C$_{15}$H$_8$Br$_2$O$_3$ (space group No. 2) by r2SCAN+rVV10 shifted to the HSE06 gap → theoretical absorption threshold measured from the band-gap energy 0.06 eV, direct absorption onset at α = 10 μm⁻¹ 3.17 eV, α$_{direct}$ at λ = 589 nm 0.00 per μm, ideal solar cell efficiency η (thickness L = 0.5 μm, direct absorption) 3.6 %